DFT (r2SCAN) predicts that ordered PbS0.4Se0.2Te0.4 (I4mm) (remark: doubtful: the cells may differ in a second way, such as a distortion that only some of them made, so their differences needn't come from the stated change) has a calculated band gap of 0.88 eV.
LAK predicts that Ni2Se3 (R-3) (-1.5% biaxial strain parallel to (0001), zero out-of-plane strain) has a calculated band gap of 0.00 eV.